[r2SCAN meta-GGA] Ba2Pd2Sn [C2/c]: elastic constant (C44) = 16.3 GPa, elastic constant (C55) = 22.2 GPa, elastic constant (C66) = 18.9 GPa, elastic constant (C15) = -3.6 GPa, elastic constant (C25) = 2.5 GPa, elastic constant (C35) = -2.5 GPa
[r²SCAN+rVV10] CdTcCl6 [P-31m]: magnetic moment = 0.00 μB per atom
[r2SCAN meta-GGA] La6RuIr2 [P21/c]: states at Fermi level with spin-orbit coupling = 0.84 per eV per atom, cohesive energy with spin-orbit coupling = 5.17 eV/atom
[r2SCAN meta-GGA] Ta2NiB2 [Immm]: mean interband ε2 from 800 to 2500 nm = 32
[r²SCAN+U] Tl2PuO2Cl4 [C2/m]: nearest neighbours (Pu–O) = 1.73 Å, nearest neighbours (Pu–Cl) = 2.69 Å, nearest neighbours (Tl–Cl) = 3.27 Å
[r²SCAN+rVV10] FrFe2Te3 [Cmcm]: mean Bader basin volume (Fr) = 42.8 Å³, mean Bader basin volume (Fe) = 14.4 Å³, mean Bader basin volume (Te) = 43.0 Å³
[r2SCAN meta-GGA] Zr3RhPt2Zn2Al [Amm2]: elastic constant (C11) = 163 GPa, elastic constant (C12) = 144 GPa, elastic constant (C13) = 146 GPa, elastic constant (C22) = 234 GPa, elastic constant (C23) = 122 GPa, elastic constant (C33) = 228 GPa
[r2SCAN meta-GGA] BaIn3 [P63/mmc]: quadrupole coupling size (In) = 18.4 MHz, highest NQR line (In) = 2.85 MHz
[r²SCAN+rVV10] C13H23BN2 [P21]: electron mass (along b) = 4.0 m_e, electron mass (at 16° from the normal to the ab plane) = 12 m_e, electron mass (at 16° from a) = 27 m_e
[r2SCAN meta-GGA] Ti3Ni2Pd2As4 [Pm]: plasma frequency = 1.11 eV, rms Fermi velocity = 2.00 ×10⁵ m/s, resistivity times mean free path = 85.7 ×10⁻¹⁶ Ω m², lowest plasma frequency = 0.99 eV, highest plasma frequency = 1.26 eV, resistivity times mean free path along best axis = 69.0 ×10⁻¹⁶ Ω m²
[r2SCAN meta-GGA] BaNiGe3 [Cmcm]: plasma frequency = 4.20 eV, rms Fermi velocity = 5.56 ×10⁵ m/s, resistivity times mean free path = 17.8 ×10⁻¹⁶ Ω m², lowest plasma frequency = 3.25 eV, highest plasma frequency = 4.70 eV, resistivity times mean free path along best axis = 15.0 ×10⁻¹⁶ Ω m²
[r²SCAN+rVV10] RbNa2Ag3Sb2 [R-3m]: electron effective mass = 0.24 electron masses